At the r2SCAN+rVV10 level, atomic H adsorbed on hydroxylated wurtzite ZnO(0001), with 5.6 bridging OH per nm² (0.92/nm² coverage) (remark: a self-trapped state could be lower; the gap nearly closes, so it's sensitive to the cell and method; the slab has an unscreened polarization field; a bond of the surface opens) shows a shortest H_ads–O_surf bond distance of 0.99 Å.
At the a mean-field microkinetic model on rev-vdW-DF2 (worse than guessing on published processes) level, the three-pulse thermal ALD process for Al3Ta with TaCl5 first, Al(CH3)3 second and H2 third on Al-terminated Al3Ta(110) (doses: 10 Pa for 2 s then 100 Pa for 10 s then 100 Pa for 10 s, with 5 s purges) (remark: this model missed its lab check; saturation is unsure, as dense layers rebuild the surface; no growth of Al3Ta, with solid C favoured; that may be false, as this functional puts deposition too far uphill) shows a net Al GPC at 300 °C of 0.00 atoms/nm² and a net Ta GPC at 300 °C of 0.038 atoms/nm².
According to ωB97M-V//r2SCAN+rVV10, the reaction O-Zr(C5H5)(NMe2)2* + H2O → O-Zr(C5H5)(NMe2)(OH)* + HNMe2 (co-reactant's ligand exchange; following O-H* + ZrCp(NMe2)3 → O-Zr(C5H5)(NMe2)2* + HNMe2; the grafted Zr is bonded to one O of the surface) on α-cristobalite SiO2(101) with 4.9 Q3 silanols (single Si-OH) per nm² (1.63 nm² simulation cell) (remark: r2SCAN+rVV10 missed its lab check on barriers; a barrierless path may exist) has a ΔE‡ (from the adsorbed state) of 0.25 eV, a transition-state energy relative to the separated reactants of -0.41 eV, an Ea,rev (from adsorbed products) of 0.64 eV and a ΔE‡_overall, largest rise from any state to a subsequent one, desorption step included of 0.40 eV.
According to PBEsol ΔSCF on r2SCAN+rVV10 geometries, a C atom (in C9H24NO3Si, which has no bond to the surface; bonded to 2 H and 2 C) of reacted (3-aminopropyl)triethoxysilane (turned into C9H24NO3Si (with H from the slab, with no bond to the surface)) on H/Ru(0001) (1 ML, fcc hollow) (adsorption density 0.63 nm⁻²) (remark: its lab check passed, but had no case like this; other products may be lower; the hole is probably overscreened in this small cell) has a binding energy of the C 1s photoemission line (zero at the Fermi level, calibrated using one measured line) of 286.07 eV.
According to r2SCAN+rVV10//rev-vdW-DF2, Nb(N(CH3)2)2* on Si-terminated NbSi2(10-12) (remark: the same calculation in rev-vdW-DF2 missed its lab check) has a formation energy (reference phases: Nb(s), CH4(g), NH3(g), H2(g)) of 1.64 eV.
According to r2SCAN+rVV10 on rescaled PBEsol geometries, step B, running along a close-packed row and exposing a triangular microfacet, on the nitrogen-terminated (111) surface of TiN (Fm-3m) (unreconstructed single-layer step, vicinal (553) surface, terrace width 11.2 Å, most stable edge termination in PBEsol at mid-range chemical potentials, lowest-coordinated atom 3-fold N, deficit of 0.67 N atoms per period relative to bulk plus terraces) (remark: this method missed its lab check; a single point with large forces left, so relaxing it would change the energy; the unreconstructed terrace may be unstable against steps) has a step-edge formation energy per repeat (Δμ at the centre of the window between the elemental limits) of -285 meV, a ledge energy per unit length at the centre of the chemical potential window set by the pure elements of -95.2 meV/Å, an E_step per period (Ti-rich, μ_Ti = μ of pure Ti) of -1649 meV and an E_step per period (N-rich, μ_N = μ of pure N) of 1079 meV.
According to harmonic transition-state theory on RPBE//rev-vdW-DF2, the reaction CO2* → CO* + O* on Si-terminated NiSi2(111) has a log10 kb (s⁻¹ per site, unit coverages) at 300 °C of 10.2 and a log10 of the reactive sticking coefficient at 300 °C of -11.4.
At the transition-state theory on optB88-vdW//r2SCAN+rVV10 (no better than guessing on published processes) level, the initial uptake of MoO2Br2 after the inhibitor butanethiol (100 Pa; a layer with a one-molecule gap in each cell wherever it stays) on TiN(100) (bare) versus OH-terminated a-SiO2 at 4.1 per nm² (under 10 Pa of precursor) (remark: r2SCAN+rVV10 missed its lab check on sticking probabilities; first steps on ideal surfaces, not a film's selectivity; one patch of a glass that a learned potential made; the limits are for a further step that takes 1 s or no time; the slab has a lower form; this approach missed its lab check on selectivity; uptake on TiN(100) is rough) shows a lower bound of log10 of the TiN(100)-to-SiO2 uptake-rate ratio at 250 °C of -3.7, a lower bound of log10 of the TiN(100)-to-SiO2 uptake-rate ratio at 400 °C of -2.8, a lower bound of log10 of the TiN(100)-to-SiO2 uptake-rate ratio at 550 °C of -2.8, an upper limit of the common logarithm of the ratio of the uptake rate on the (100) surface of TiN to that on SiO2 at 250 °C of -0.8, an upper limit of the common logarithm of the ratio of the uptake rate on the (100) surface of TiN to that on SiO2 at 400 °C of -0.6 and an upper limit of the common logarithm of the ratio of the uptake rate on the (100) surface of TiN to that on SiO2 at 550 °C of -1.0.
According to LAK on r2SCAN geometries, an O atom (bonded to 3 In and 1 Zn; 2.58 Å from the defect) at interstitial H (charge +1; as a hydroxyl; nearest metals In at 2.6 Å, In at 2.6 Å, In at 2.7 Å, In at 3.1 Å and In at 3.3 Å) in amorphous In-Ga-Zn oxide (In:Ga:Zn = 3:1:2) (remark: such values missed their lab check; a learned potential made the glass; the sign means little, as η is near 1) has a ¹⁷O NMR quadrupolar coupling parameter C_Q of -1.12 MHz.
According to r2SCAN with semicore states, an O atom (bonded to 1 In, 2 Ga and 1 Zn at 1.86 to 2.56 Å) in amorphous InGaZnO4 (cooled at 3 K/ps) (defect-free, quenched sample 3) (remark: such values missed their lab check; a learned potential made the glass) has a ¹⁷O NMR quadrupolar coupling parameter C_Q of -3.22 MHz.
According to HSE, interstitial H in alpha-Ga2O3 (R-3c) has a shortest H–O separation, defect charge +1 of 1.00 Å.
At the PBEsol + dilute-defect thermodynamics level, Si vacancy in Pd2Si (P-62m) (the 1b Si site) (remark: not checked against measurements; the crystal distorts easily, so it may depend on the cell) shows an effective energy of formation of the defect at low temperature, stoichiometric crystal of 1.83 eV.
According to RPBE, Co on the Ru site (Co_Ru) in RuAl (Pm-3m) (remark: it's magnetic in only some functionals) has a μ_Co of the defect atom (local, > 0 if aligned with the cell moment) of 0.00 Bohr magnetons.
At the HSE level, As on Si's site next to interstitial F in diamond cubic Si (Fd-3m) (charge +1, spin 1/2, about Cs symmetry, nucleus: F with 2 Si at 1.73 to 1.84 Å, part of the defect, 1.84 Å from the atom with the most spin) (remark: this charge is never the stable one; probably depends on the cell's size; rough, as it's sensitive to the k-mesh; in a test radical the isotropic part was over 25% off the all-electron value) shows a Fermi contact hyperfine constant for ¹⁹F of 245 MHz and an anisotropic ¹⁹F hyperfine constant b (A∥ = a + 2b) of 6.64 MHz.
At the ωB97M-V/SMD//B3LYP-D4 with no outer waters level, the aqueous conversion of [Bi(H2O)8]³⁺ (square antiprismatic, singlet) to [Bi(H2O)9]³⁺ (tricapped trigonal prismatic, singlet) (balanced by liquid water) (remark: not checked against measurements) shows a ΔG°(25 °C) of 1.1 kJ mol⁻¹.
At the ωB97X-D3(BJ) level, gaseous TaCl3⁻ (quartet, anion of: tantalum trichloride) (remark: a ground state's spin is unsure) shows a Ta Hirshfeld charge of 0.07 e, a Hirshfeld charge per Cl atom of -0.36 e, a spin population (Hirshfeld) of the tantalum atom of 2.66 and a Hirshfeld spin density on each chlorine atom of 0.11.
According to PBEsol + defect scattering theory, off-center S_Al in Al (Fm-3m) has a residual resistivity per atomic percent in the dilute limit of 4.15 μΩ cm per at.%.
At the r2SCAN+rVV10 level, the etch step (*Ge)(*GeH)(*Si)Si(OH) + HF(g) + HF(g) → (*GeH)(*Si)SiF(OH) + *GeH + HF(g) (HF breaking the Si-Ge back bond, with a second HF as the proton's relay) on Si0.5Ge0.5(100) surface with OH on the Si atom and H on the Ge atom of every dimer, on alternating sides of the dimer row (initial d(Si–O) = 1.66 Å, d(Si–Si) = 2.36 Å, d(Si–Ge) = 2.39 and 2.47 Å at the reacting Si, 2.39 Å bond cleaved, 1.22 nm² supercell) (remark: not checked against measurements; one random arrangement of the alloy) shows a combined adsorption energy E_ads of both molecules in the pre-reaction complex (negative if favourable) of -1.46 eV, a net energy change from isolated reactants to isolated products of -0.65 eV, a reaction energy from separated reactants to separated products at the most favorable site found of -0.79 eV, a final-state energy relative to the separated reactants (products still adsorbed) of -1.21 eV and a desorption energy E_des of the volatile product of 0.57 eV.
According to r²SCAN, off-center Cl_W in W5Si3 (I4/mcm) (W 4b site) has a defect relaxation volume (192-site supercell) of 2.5 Å^3, a distance from the point-defect atom to the closest tungsten atom of 2.35 Å, an off-center displacement of the Cl defect atom of 0.91 Å and a Bader net charge of the chlorine atom forming the defect of -0.82 e.
At the r2SCAN+rVV10 level, a C atom (bonded to 3 H and Si; one of 3 alike) of intact adsorbed SiMe3Cl on Mo(110), with half a layer of O in threefold hollows (2×1) (coverage 0.89 per nm²) (remark: at best metastable, as a reacted form is lower) shows a d(C–H) of 1.09 Å, a d(C–Si) of 1.85 Å and a height h above the top non-H atom of the adsorbate-free slab of 2.5 Å.
At the rev-vdW-DF2 level, dissociation of adsorbed cyclo[C(CCH3)CCHCHCH] into cyclo[C(CCH2)CCHCHCH]* and H* on Ni/Si-terminated NiSi(111) (remark: not checked against measurements) shows a ΔE_rxn (species adsorbed separately) of -0.20 eV.
According to r2SCAN+rVV10, one Mn atom on a free-standing octahedral (1T) SnS2 monolayer missing one S atom from the upper face and a nearest S atom from the lower face (remark: not checked against measurements) has a cross-layer diffusion barrier starting at the landing site of 1.74 eV.
At the RPBE//rev-vdW-DF2 level, CH2CC on Co(0001) (remark: the same calculation in rev-vdW-DF2 missed its lab check) shows a formation energy referenced to gas-phase CH4 and H2 of 4.74 eV.
At the rev-vdW-DF2 level, the sublimation 1/2 In2(OtBu)6(s) → InC12H27O3(g) (molecular crystal, space group P-1, 1 formula unit per primitive cell, an ordered model of a disordered crystal) (remark: this method missed its lab check on differences between like compounds; this functional's sublimation energies depend on the pseudopotentials) shows an energy of sublimation in the static-lattice approximation of 174.6 kJ mol⁻¹ and a sublimation enthalpy ΔH_sub at 298 K of 169.7 kJ mol⁻¹.
According to ωB97M-V//ωB97X-D3(BJ), gaseous SnH2(SiMe3) (name: dihydrido(trimethylsilyl)tin) (remark: not checked against measurements) has an EA_ad of 1.85 eV.
At the HSE06-D3//r2SCAN+rVV10 level, BCl3 on a β-Si3N4(0001) substrate with OH and NH areal densities of 6.0 and 6.0 nm⁻², respectively (not dissociated, surface concentration 0.67E14 cm-2) (remark: not checked against measurements; the surface is metastable, as it has a lower form; a bond of the surface opens) shows an adsorbate binding energy Eb (more negative = stronger binding) of -1.18 eV.
According to r2SCAN+rVV10, the reaction Hf(NMe2)4 → C8H23HfN4* + H* (by C-H scission; Hf(NMe2)4 = tetrakis(dimethylamido)hafnium) at a full inhibitor layer of CF3COOH (bound by CF3COOH → C2OF3* + O* + ½ H2; 3.4 per nm²), less one molecule per cell, on clean W(110) (1.48 nm² periodic slab model) (remark: not checked against measurements; a product has no bond to the surface, and might desorb) has a ΔEr for forming the adsorbed products from the non-interacting reactants of -1.85 eV.
At the transition-state theory on r2SCAN+rVV10 level, the reaction RuO3(OH)* + H2 → (RuO3(OH)·H2)* (with its H-H bond parted) on Cu2O(100) with 5.6 bridging OH per nm² (a model of copper's native oxide), carrying the product of O-H* + RuO4 → O-RuO3(OH)* (10 Pa gas pressure, 1.43 nm² cell) (remark: not checked against measurements; the precursor's own reaction is doubtful) shows a log10 of the net rate per site in s⁻¹ at 150 °C, ignoring competing reactions of -4.0, a log10 of the net rate per site in s⁻¹ at 250 °C, ignoring competing reactions of -2.7, a log10 of the net rate per site in s⁻¹ at 350 °C, ignoring competing reactions of -1.8 and a log10 of the net rate per site in s⁻¹ at 450 °C, ignoring competing reactions of -1.2.
According to r²SCAN, TaN (P-6m2) (WC-type, equibiaxial tensile strain in the (11-20) plane, relaxed along the plane normal) has a biaxial modulus in the linear elastic regime of 822 GPa.
According to ωB97M-V/SMD//B3LYP-D4 with no outer waters, aqueous [CoCl3(H2O)3]⁻ (distorted octahedral, quartet) has an IAO-derived charge on the cobalt atom of 1.31 e, an IAO atomic charge averaged over the Cl ligands of -0.81 e, a mean q_IAO per H₂O ligand of 0.04 e, an IAO partial charge of the most positively charged hydrogen atom of 0.414 e and a spin population on Co of 2.77.
According to PBEsol + Boltzmann transport, fcc Rh(100) under a thin melt-quenched TaN layer (layer of 43 atoms per nm², mean of 2 samples, 116 Å² surface cell) (remark: the same calculation in r2SCAN missed its lab check; a learned potential made the layer) has a non-specularity 1 − p of electron scattering (0 if specular) of 0.762 and a (ρ_film − ρ0)·t/2 for a thick film with two identical surfaces of 5.11 μΩ cm nm.
At the HSE06 on r2SCAN geometries level, InAs (F-43m) with C on 3.7% of the As sites (6.6×10²⁰ cm⁻³) (periodic array of neutral dopants, at the undoped r2SCAN+rVV10 lattice, no spin-orbit coupling) (remark: not checked against measurements) shows a valence band maximum relative to the Fermi level of 0.205 eV and an EC − EF of 0.469 eV.